Relaxed structures from a DFT study of Zn on Hf's site near the interface of amorphous HfO2 on amorphous In3GaZn2O8

They can include metastable forms and reference structures, such as a clean host or a free molecule. Learned potentials proposed many of the starting structures, and made any amorphous part.

A periodic cell (Ga10Hf39In30O160Zn21, charge -2), relaxed in r2SCAN:
260
Lattice="11 0 0 0 11 0 0 0 26.6804" pbc="T T T"
O 7.899 0.936 0.009
In 1.701 9.281 0.203
O 4.377 5.682 0.3
O 5.002 0.079 0.548
Ga 0.861 4.104 0.749
O 3.444 8.262 0.679
In 9.617 1.858 0.916
O 10.536 5.42 0.922
Zn 5.037 1.954 1.07
O 0.424 7.809 1.121
O 6.996 5.366 1.476
Zn 6.929 7.459 1.458
O 7.423 9.646 1.457
O 8.88 7.373 1.596
In 9.603 9.438 1.758
O 0.589 2.637 1.932
In 4.843 9.514 1.907
O 0.693 10.24 1.876
In 1.881 0.974 1.958
O 1.958 5.069 1.993
In 3.668 6.513 2.048
Zn 7.19 0.457 2.131
In 8.898 5.285 2.318
O 3.56 2.188 2.419
Ga 0.738 6.473 2.395
O 9.217 0.445 2.472
O 6.411 2.315 2.499
Zn 5.942 4.16 2.494
O 9.138 3.221 2.761
O 5.359 7.636 2.765
O 3.118 10.431 2.917
Zn 3.022 3.828 3.293
O 2.133 7.353 3.278
O 4.593 5.046 3.482
O 5.791 10.736 3.491
O 10.52 5.935 3.667
In 1.53 9.258 3.666
Zn 4.247 0.868 3.806
Zn 7.744 2.42 3.945
O 10.262 9.11 3.87
In 10.992 3.396 3.975
O 7.9 5.633 4.239
O 0.685 1.287 4.267
In 9.941 0.14 4.496
In 9.237 7.394 4.639
In 5.76 6.597 4.656
O 1.857 3.947 4.798
O 8.007 0.703 4.948
O 7.279 8.112 4.858
In 6.63 9.969 5.27
O 3.499 1.348 5.472
O 9.8 3.663 5.642
O 7.055 3.102 5.673
O 3.836 6.921 5.681
O 1.837 9.313 5.734
Ga 8.094 4.657 5.847
In 1.539 1.152 6.22
In 2.619 5.268 6.213
O 4.738 9.72 6.295
O 6.319 5.526 6.361
O 10.647 0.044 6.515
O 9.899 7.93 6.536
Ga 3.343 8.486 6.502
Ga 4.261 0.421 6.886
Zn 5.508 3.599 6.868
In 7.629 1.425 6.957
Zn 0.311 9.177 6.96
O 7.439 10.349 7.182
O 5.566 1.577 7.415
O 3.835 4.242 7.502
O 8.818 5.307 7.453
O 1.021 5.53 7.466
In 10.587 3.975 7.663
O 2.736 0.292 7.885
O 0.861 2.251 7.919
Ga 9.149 7.05 7.927
O 9.085 2.317 8.078
Zn 6.363 6.062 8.177
O 2.842 8.097 8.24
In 10.326 0.575 8.57
O 7.544 7.557 8.742
O 6.342 4.072 8.8
O 0.505 9.753 8.846
Zn 1.485 6.722 8.964
In 7.035 9.678 9.082
O 10.425 7.016 9.267
Zn 5.421 1.294 9.431
Zn 2.13 1.925 9.364
In 2.655 9.786 9.516
In 4.32 4.446 9.564
O 4.98 10.36 9.584
O 7.295 1.176 9.695
In 8.034 3.348 9.741
O 9.064 10.024 9.723
O 10.065 4.223 9.792
O 5.285 6.422 9.828
O 3.987 2.424 9.882
O 2.651 5.634 10.224
Ga 10.524 8.793 10.249
O 10.442 1.187 10.532
O 2.314 0.434 10.738
O 1.351 8.015 10.695
Ga 9.818 5.896 10.759
In 7.027 7.069 11.011
O 8.019 5.256 11.14
In 3.767 7.171 11.122
O 1.656 2.938 11.182
O 6.684 9.105 11.167
In 8.532 0.551 11.263
O 9.188 7.655 11.321
In 10.614 3.01 11.629
O 3.571 9.14 11.585
Ga 5.175 10.119 11.58
O 8.501 2.683 11.747
Zn 0.783 0.383 11.886
In 3.575 1.895 11.944
O 4.069 4.064 12.056
In 2.039 4.759 12.107
O 10.821 9.682 12.07
O 5.444 0.879 12.219
O 10.885 5.23 12.155
O 5.418 6.748 12.536
In 1.363 8.335 12.781
Zn 8.053 4.211 12.874
O 2.622 6.572 13.145
In 9.152 8.787 13.106
O 8.115 10.717 13.086
O 10.795 1.476 13.188
Ga 5.011 5.076 13.24
O 2.583 0.98 13.568
O 6.398 4.022 13.734
O 5.253 9.845 13.662
O 10.727 7.484 13.85
O 1.201 3.879 13.937
O 7.736 7.646 14.008
Zn 5.884 8.025 14.011
Hf 6.407 0.378 14.306
Zn 3.415 10.358 14.342
O 9.205 4.567 14.371
Hf 10.978 5.561 14.357
O 2.272 8.745 14.649
Zn 9.761 0.683 14.738
Hf 1.167 1.98 14.759
O 4.332 5.251 14.967
O 5.181 1.88 15.057
Hf 3.17 6.953 15.312
O 8.131 0.218 15.539
O 0.495 10.974 15.465
Zn 8.282 6.714 15.56
O 10.379 2.406 15.692
Hf 5.838 3.817 15.734
O 4.901 7.958 15.666
O 1.486 5.899 15.776
O 9.999 5.927 16.223
O 5.81 10.724 16.17
O 2.395 2.397 16.309
O 7.511 2.693 16.294
O 6.989 5.368 16.306
O 3.139 10.717 16.251
Hf 9.19 3.866 16.399
Hf 1.404 9.701 16.723
Hf 4.357 1.199 16.872
O 7.681 7.908 17.013
O 2.496 7.768 17.241
O 4.764 3.336 17.331
O 10.8 8.264 17.343
Hf 5.868 8.936 17.257
Hf 7.816 0.837 17.451
O 0.047 4.057 17.618
Hf 0.611 6.372 17.608
Hf 1.863 3.184 18.055
O 9.6 10.672 18.074
O 8.56 4.634 18.183
O 5.981 1.273 18.275
Hf 6.946 5.966 18.316
O 5.233 7.323 18.321
Hf 9.04 8.733 18.396
O 9.057 2.077 18.518
O 7.26 9.976 18.455
O 1.783 10.302 18.542
O 4.575 9.813 18.616
O 3.348 1.83 18.682
O 2.151 5.127 18.669
Hf 3.45 8.164 19.147
O 0.786 1.952 19.224
O 5.888 4.806 19.386
O 10.677 5.912 19.439
O 8.107 7.15 19.439
Hf 5.266 2.912 19.474
Hf 9.962 3.786 19.467
Hf 9.957 0.625 19.829
O 1.502 7.711 19.752
Zn 5.879 10.728 20.015
Hf 2.543 0.54 20.062
O 10.025 8.595 20.183
O 6.89 2.564 20.552
Hf 1.601 5.806 20.603
O 3.71 6.686 20.558
O 4.571 1.104 20.73
O 8.715 4.739 20.719
O 3.06 9.611 20.814
O 0.615 4.043 20.941
O 8.486 10.823 20.912
O 0.582 10.985 20.934
O 9.742 2.292 21.028
Hf 9.33 6.63 21.03
O 4.191 3.704 21.076
Hf 0.72 8.962 21.296
O 2.301 1.835 21.713
O 5.982 9.669 21.747
O 0.199 6.889 21.948
Hf 7.655 3.555 22.015
Hf 0.448 2.36 22.145
Hf 4.474 5.511 22.072
O 8.004 7.696 22.094
O 6.462 5.206 22.379
O 2.38 5.66 22.477
Hf 7.939 9.677 22.467
Hf 4.196 2.175 22.583
Hf 4.115 9.224 22.622
O 10.16 9.356 22.802
O 2.055 8.553 22.863
O 8.895 5.402 23.106
O 4.072 0.135 23.175
O 6.233 2.388 23.243
O 4.87 7.355 23.241
O 8.87 2.72 23.506
O 4.126 4.106 23.554
O 0.546 0.76 23.698
O 0.484 3.39 23.84
Hf 7.307 6.62 23.769
Hf 1.415 6.854 23.782
O 8.505 10.98 24.165
O 7.283 8.643 24.308
O 3.228 1.972 24.59
Hf 10.404 10.28 24.575
Hf 9.668 4.324 24.661
Hf 7.463 1.807 24.767
O 3.863 9.232 24.83
O 6.099 0.223 24.948
O 5.84 5.833 25.008
O 0.006 5.954 24.954
O 2.863 6.268 25.028
O 0.57 8.552 25.215
Hf 4.106 0.2 25.26
Hf 1.15 1.915 25.274
Hf 3.865 4.26 25.509
O 8.485 6.223 25.501
Hf 4.526 7.363 25.535
O 8.088 3.53 25.741
Hf 7.264 9.869 26.015
O 10.8 0.593 26.168
O 10.643 3.147 26.214
O 9.282 9.183 26.189
O 5.354 3.102 26.251
O 2.192 3.513 26.314
Hf 10.078 7.174 26.328
Zn 6.728 4.743 26.356
O 2.35 0.348 26.481
O 5.999 8.318 26.611

A periodic cell (Ga10Hf39In30O160Zn21), relaxed in HSE06:
260
Lattice="11 0 0 0 11 0 0 0 26.6804" pbc="T T T"
In 1.707 9.247 0.247
O 4.369 5.737 0.334
O 5.089 0.018 0.528
Ga 0.845 4.076 0.746
O 3.486 8.285 0.677
In 9.668 1.801 0.924
O 10.531 5.402 0.933
Zn 5.106 1.879 1.12
O 0.41 7.797 1.116
O 7.051 5.296 1.443
Zn 6.92 7.377 1.441
O 7.438 9.696 1.481
O 8.869 7.366 1.557
In 9.617 9.407 1.779
In 1.922 0.946 1.913
O 0.615 2.579 1.9
O 0.703 10.227 1.883
O 1.949 5.061 1.974
In 4.855 9.514 1.953
In 3.664 6.516 2.087
Zn 7.23 0.397 2.387
O 3.582 2.15 2.436
In 8.918 5.277 2.356
Ga 0.736 6.46 2.394
O 9.248 0.424 2.477
O 6.475 2.284 2.518
Zn 5.954 4.132 2.469
O 9.199 3.218 2.774
O 5.376 7.624 2.752
O 3.113 10.407 2.908
O 2.128 7.372 3.24
Zn 3.03 3.818 3.273
O 4.611 5.038 3.451
O 5.75 10.693 3.571
O 10.499 5.999 3.663
In 1.521 9.256 3.682
Zn 4.193 0.835 3.86
O 10.248 9.11 3.877
Zn 7.799 2.466 3.977
In 0.009 3.348 4.008
O 7.894 5.634 4.242
O 0.651 1.286 4.324
In 9.934 0.122 4.526
In 5.744 6.583 4.666
In 9.221 7.401 4.668
O 1.851 3.992 4.759
O 7.993 0.678 4.931
O 7.257 8.1 4.87
In 6.605 9.93 5.346
O 3.447 1.307 5.518
O 9.793 3.677 5.642
O 7.056 3.104 5.681
O 3.805 6.907 5.678
O 1.816 9.295 5.735
Ga 8.081 4.665 5.856
In 2.583 5.259 6.229
In 1.504 1.11 6.27
O 4.712 9.704 6.341
O 6.304 5.521 6.356
O 10.621 0.021 6.538
Ga 3.317 8.468 6.518
O 9.873 7.92 6.554
Ga 4.235 0.403 6.93
In 7.603 1.43 6.941
Zn 5.497 3.6 6.884
Zn 0.292 9.163 6.982
O 7.419 10.37 7.213
O 5.547 1.574 7.41
O 3.821 4.261 7.502
O 8.798 5.307 7.455
O 1.001 5.496 7.493
In 10.551 3.961 7.672
O 2.71 0.275 7.923
O 0.824 2.238 7.932
Ga 9.121 7.042 7.943
O 9.047 2.302 8.074
Zn 6.345 6.055 8.179
O 2.78 8.103 8.246
In 10.27 0.569 8.58
O 7.511 7.56 8.742
O 6.315 4.081 8.815
O 0.449 9.757 8.87
Zn 1.446 6.709 8.988
In 7.012 9.674 9.105
O 10.377 7.013 9.292
Zn 5.403 1.32 9.433
Zn 2.106 1.921 9.374
In 2.588 9.774 9.534
In 4.286 4.456 9.55
O 5.001 10.387 9.589
O 7.269 1.24 9.752
In 7.995 3.346 9.756
O 10.004 4.228 9.794
O 5.25 6.414 9.837
O 9.014 10.042 9.754
O 3.961 2.448 9.903
O 2.639 5.64 10.258
Ga 10.473 8.793 10.264
O 10.393 1.2 10.526
O 1.286 8.018 10.713
O 2.287 0.436 10.751
Ga 9.768 5.898 10.779
In 6.98 7.059 10.994
In 3.755 7.165 11.139
O 1.621 2.948 11.203
O 7.979 5.267 11.175
O 6.646 9.087 11.186
In 8.499 0.579 11.283
O 9.133 7.657 11.334
O 3.54 9.131 11.515
In 10.579 3.029 11.586
Ga 5.137 10.117 11.562
O 8.482 2.707 11.775
Zn 0.726 0.384 11.855
In 3.531 1.899 11.944
O 4.026 4.053 12.122
In 2.014 4.766 12.118
O 10.767 9.687 12.082
O 5.396 0.881 12.248
O 10.858 5.234 12.159
O 5.387 6.747 12.555
In 1.288 8.323 12.778
Zn 8.012 4.205 12.917
In 9.091 8.795 13.091
O 8.092 10.749 13.112
O 10.77 1.511 13.157
O 2.579 6.596 13.165
Ga 4.963 5.088 13.273
O 2.571 0.988 13.583
O 5.161 9.834 13.625
O 10.665 7.496 13.846
O 6.378 4.122 13.853
O 1.192 3.924 13.958
Zn 5.831 8.043 14.018
O 7.698 7.783 14.139
Hf 6.309 0.398 14.257
O 9.189 4.583 14.406
Hf 10.939 5.584 14.352
Zn 3.349 10.346 14.357
Zn 9.67 0.731 14.679
Hf 1.115 2.018 14.69
O 2.18 8.766 14.657
O 4.28 5.303 14.994
O 5.205 1.959 15.1
Hf 3.109 6.987 15.304
O 0.383 10.948 15.401
O 7.992 0.431 15.52
Zn 8.255 6.781 15.626
O 10.381 2.427 15.666
O 4.839 7.975 15.705
Hf 5.787 3.921 15.816
O 1.449 5.957 15.799
O 5.653 10.685 16.09
O 2.408 2.374 16.218
O 9.969 5.983 16.224
O 3.025 10.711 16.3
O 7.478 2.869 16.409
Hf 9.247 3.891 16.437
O 6.918 5.487 16.396
Hf 1.27 9.746 16.67
Hf 4.262 1.23 16.786
O 7.615 7.997 17.116
O 4.478 3.501 17.337
O 2.417 7.83 17.299
Hf 5.77 8.981 17.251
Hf 7.805 0.999 17.423
O 10.711 8.309 17.451
O 0.196 4.199 17.565
Hf 0.558 6.426 17.618
O 9.512 10.711 17.848
Hf 2.145 3.404 17.884
O 5.909 1.393 18.103
O 9.301 2.172 18.241
O 8.677 4.717 18.219
Hf 7.037 6 18.374
O 5.262 7.34 18.399
Hf 8.892 8.856 18.462
O 7.137 10.127 18.491
O 1.35 10.669 18.473
O 4.416 9.785 18.631
O 3.364 1.847 18.663
O 2.203 5.314 18.698
O 0.919 2.244 19.031
Hf 10.626 0.714 19.191
Hf 3.46 8.028 19.166
O 6.005 4.725 19.333
Hf 10.131 3.758 19.419
Hf 5.277 2.886 19.451
O 10.723 5.925 19.537
O 8.245 7.159 19.53
O 1.492 7.795 19.882
Zn 5.831 10.664 19.979
Hf 2.694 0.538 20.085
O 10.078 8.841 20.252
O 6.95 2.417 20.448
O 9.021 9.818 20.457
O 3.705 6.63 20.634
O 4.621 1.075 20.701
O 9.948 1.968 20.715
Hf 1.583 5.802 20.663
O 8.82 4.555 20.753
O 3.099 9.603 20.838
O 0.733 0.048 20.912
O 0.606 4.006 21.012
O 4.326 3.688 21.128
Hf 9.37 6.431 21.146
Hf 0.879 9.038 21.431
O 2.364 1.842 21.652
O 6.139 9.726 21.736
Hf 7.553 3.498 21.936
O 0.217 6.93 21.99
Hf 0.429 2.164 22.071
O 8.056 7.606 22.117
Hf 4.464 5.494 22.174
O 6.477 5.187 22.38
O 2.367 5.635 22.533
Hf 4.208 2.168 22.63
Hf 8.001 9.522 22.551
Hf 4.204 9.206 22.654
O 10.239 9.349 22.805
O 2.164 8.541 22.927
O 8.934 5.42 23.078
O 4.141 0.116 23.167
O 6.245 2.33 23.185
O 4.988 7.354 23.224
O 8.918 2.667 23.261
O 4.133 4.063 23.613
O 0.621 0.679 23.68
O 0.465 3.262 23.792
Hf 7.302 6.577 23.801
Hf 1.423 6.843 23.843
O 8.595 10.96 24.049
O 7.364 8.646 24.272
Hf 9.738 4.245 24.543
Hf 7.566 1.719 24.636
O 3.244 1.907 24.588
Hf 10.458 10.245 24.613
O 3.965 9.214 24.806
O 6.158 0.214 24.928
O 5.818 5.793 25.03
O 0.01 5.899 24.954
O 2.904 6.284 25.03
Hf 1.183 1.907 25.242
O 0.598 8.515 25.226
Hf 4.155 0.169 25.273
O 8.069 3.511 25.476
O 8.472 6.218 25.483
Hf 3.882 4.297 25.579
Hf 4.559 7.367 25.607
O 10.869 0.573 26.144
Hf 7.296 9.911 26.089
O 10.618 3.129 26.193
O 9.299 9.182 26.189
O 2.175 3.522 26.277
Zn 6.791 4.663 26.326
Hf 10.055 7.125 26.346
O 5.308 3.155 26.387
O 2.407 0.286 26.491
O 8.022 0.937 26.555
O 6.094 8.288 26.578

A periodic cell (Ga10Hf39In30O160Zn21), relaxed in HSE06:
260
Lattice="11 0 0 0 11 0 0 0 26.6804" pbc="T T T"
In 1.697 9.248 0.245
O 4.319 5.747 0.313
O 5.032 0.046 0.543
O 3.449 8.277 0.706
Ga 0.832 4.07 0.767
In 9.633 1.806 0.948
O 10.514 5.39 0.922
Zn 5.066 1.904 1.127
O 0.406 7.778 1.109
O 7.016 5.304 1.448
Zn 6.894 7.388 1.44
O 7.426 9.667 1.493
O 8.849 7.349 1.554
In 9.607 9.396 1.787
In 1.897 0.941 1.943
O 0.593 2.579 1.918
In 4.836 9.51 1.944
O 0.69 10.213 1.886
O 1.933 5.055 1.988
In 3.65 6.512 2.092
Zn 7.208 0.408 2.33
In 8.895 5.273 2.348
O 3.554 2.154 2.446
Ga 0.726 6.458 2.401
O 9.23 0.412 2.486
O 6.445 2.289 2.528
Zn 5.948 4.138 2.502
O 9.172 3.213 2.77
O 5.357 7.623 2.76
O 3.1 10.406 2.919
Zn 3.018 3.816 3.292
O 2.112 7.359 3.259
O 4.592 5.041 3.462
O 5.751 10.696 3.551
O 10.481 5.986 3.656
In 1.516 9.248 3.687
Zn 4.197 0.834 3.853
O 10.242 9.1 3.878
Zn 7.779 2.447 3.98
In 10.996 3.346 4.005
O 7.882 5.63 4.238
O 0.649 1.276 4.31
In 9.926 0.116 4.526
In 5.738 6.592 4.67
In 9.213 7.393 4.67
O 1.837 3.984 4.776
O 7.992 0.68 4.944
O 7.255 8.103 4.867
In 6.607 9.94 5.329
O 3.452 1.315 5.509
O 9.79 3.678 5.638
O 7.056 3.102 5.686
O 3.805 6.911 5.68
O 1.818 9.298 5.738
Ga 8.078 4.663 5.854
In 2.586 5.262 6.229
In 1.509 1.113 6.257
O 4.714 9.711 6.326
O 6.306 5.525 6.355
O 10.627 0.022 6.532
O 9.879 7.918 6.549
Ga 3.322 8.474 6.516
Ga 4.239 0.408 6.92
Zn 5.498 3.602 6.883
In 7.606 1.429 6.957
Zn 0.295 9.162 6.981
O 7.413 10.366 7.207
O 5.548 1.577 7.405
O 8.805 5.306 7.45
O 3.825 4.267 7.502
O 1.006 5.505 7.492
In 10.562 3.965 7.662
O 2.715 0.28 7.914
O 0.836 2.243 7.92
Ga 9.136 7.039 7.941
O 9.064 2.308 8.068
Zn 6.357 6.058 8.176
O 2.797 8.109 8.247
In 10.288 0.574 8.57
O 7.528 7.555 8.74
O 6.327 4.087 8.811
O 0.463 9.761 8.865
Zn 1.463 6.717 8.986
In 7.019 9.662 9.094
O 10.395 7.018 9.288
Zn 5.412 1.32 9.424
Zn 2.123 1.928 9.359
In 4.3 4.466 9.549
In 2.603 9.781 9.53
O 5.003 10.39 9.581
O 7.281 1.256 9.725
In 8.012 3.36 9.748
O 9.025 10.043 9.738
O 10.024 4.235 9.787
O 5.266 6.419 9.838
O 3.977 2.457 9.891
O 2.657 5.656 10.254
Ga 10.491 8.799 10.261
O 10.412 1.201 10.517
O 2.307 0.446 10.742
O 1.304 8.028 10.712
Ga 9.792 5.905 10.777
In 7 7.057 10.993
In 3.778 7.176 11.142
O 1.645 2.963 11.188
O 8.003 5.27 11.167
O 6.639 9.075 11.16
In 8.509 0.585 11.252
O 9.155 7.664 11.329
O 3.552 9.141 11.531
In 10.603 3.034 11.571
Ga 5.15 10.123 11.552
Zn 0.746 0.39 11.843
O 8.505 2.709 11.764
In 3.556 1.915 11.927
O 4.048 4.068 12.111
In 2.035 4.78 12.109
O 10.795 9.693 12.085
O 5.417 0.884 12.226
O 10.878 5.238 12.159
O 5.41 6.757 12.556
In 1.321 8.333 12.781
Zn 8.044 4.21 12.908
O 8.071 10.717 13.041
O 10.819 1.531 13.147
In 9.117 8.805 13.083
O 2.606 6.606 13.167
Ga 4.985 5.096 13.271
O 2.618 1.012 13.573
O 5.191 9.848 13.639
O 6.403 4.122 13.829
O 10.697 7.504 13.851
O 1.235 3.946 13.955
Zn 5.865 8.054 14.014
O 7.729 7.774 14.12
Hf 6.351 0.41 14.226
Zn 3.381 10.369 14.346
O 9.209 4.612 14.404
Hf 10.977 5.594 14.356
Zn 9.761 0.751 14.671
Hf 1.179 2.039 14.683
O 2.224 8.775 14.665
O 4.324 5.317 15
O 5.233 1.957 15.09
Hf 3.158 7.003 15.325
O 8.066 0.443 15.415
O 0.487 10.98 15.367
Zn 8.289 6.744 15.583
O 10.427 2.446 15.655
O 4.897 7.992 15.713
Hf 5.831 3.917 15.8
O 1.492 5.959 15.806
O 5.78 10.732 16.129
O 2.454 2.379 16.224
O 10.01 5.965 16.238
O 3.103 10.722 16.295
O 7.513 2.841 16.378
Hf 9.27 3.891 16.428
O 6.974 5.464 16.399
Hf 1.341 9.763 16.649
Hf 4.333 1.234 16.806
O 7.664 7.932 17.105
Hf 7.862 0.953 17.338
O 4.581 3.464 17.336
O 2.502 7.833 17.297
Hf 5.854 8.975 17.256
O 10.806 8.289 17.378
O 0.193 4.145 17.576
Hf 0.61 6.391 17.624
O 9.609 10.711 17.643
Hf 2.107 3.343 17.912
O 5.982 1.38 18.19
O 8.686 4.68 18.223
O 9.297 2.095 18.264
Hf 7.117 6.041 18.361
O 5.318 7.388 18.436
Hf 9.056 8.871 18.35
O 7.304 10.115 18.419
O 1.402 10.633 18.485
O 4.512 9.837 18.613
O 3.402 1.851 18.654
O 2.201 5.254 18.702
O 0.94 2.171 19.079
Hf 10.615 0.567 19.211
Hf 3.495 8.094 19.18
O 6.017 4.811 19.313
Hf 10.118 3.669 19.424
Hf 5.284 2.987 19.456
O 10.709 5.876 19.516
O 8.381 7.221 19.532
Zn 5.883 10.968 19.722
O 1.452 7.779 19.795
O 10.026 9.561 20.008
Hf 2.697 0.59 20.106
O 6.892 2.494 20.517
Hf 1.544 5.808 20.631
O 3.66 6.664 20.624
O 4.584 1.135 20.735
O 9.938 1.883 20.718
O 8.788 4.465 20.744
O 3.067 9.606 20.776
O 0.818 0.123 20.987
O 0.556 3.997 21.022
O 4.3 3.747 21.116
Hf 9.326 6.322 21.137
Hf 0.686 9.079 21.244
O 6.755 10.451 21.432
O 2.366 1.922 21.679
O 0.111 6.973 21.908
O 5.99 9.31 21.94
Hf 7.52 3.517 22.027
Hf 0.421 2.14 22.063
Hf 4.405 5.535 22.178
O 8.119 7.562 22.174
O 6.42 5.232 22.387
O 2.292 5.683 22.514
Hf 4.19 2.189 22.624
Hf 3.939 9.198 22.7
Hf 8.023 9.469 22.711
O 10.119 9.408 22.758
O 1.944 8.62 22.856
O 8.852 5.288 23.081
O 4.111 0.111 23.161
O 6.202 2.378 23.271
O 8.874 2.597 23.325
O 4.776 7.384 23.281
O 4.061 4.098 23.602
O 0.618 0.661 23.704
O 0.427 3.234 23.808
Hf 7.307 6.526 23.836
Hf 1.355 6.883 23.819
O 8.56 10.895 24.212
O 7.34 8.563 24.365
O 3.23 1.917 24.6
Hf 9.717 4.197 24.582
Hf 10.475 10.246 24.633
Hf 7.519 1.705 24.691
O 6.125 0.166 24.936
O 10.949 5.91 24.899
O 3.763 9.235 24.856
O 5.78 5.813 25.026
O 2.808 6.316 25.042
O 0.564 8.513 25.225
Hf 4.119 0.179 25.284
Hf 1.161 1.9 25.259
O 8.041 3.486 25.534
O 8.46 6.162 25.499
Hf 3.837 4.302 25.571
Hf 4.49 7.379 25.595
Hf 7.29 9.893 26.11
O 10.818 0.565 26.152
O 10.601 3.11 26.218
O 9.296 9.156 26.223
O 2.143 3.523 26.283
Zn 6.74 4.658 26.336
O 5.268 3.163 26.375
Hf 10.039 7.112 26.356
O 2.36 0.31 26.501
O 7.946 0.94 26.634
O 6.008 8.324 26.603
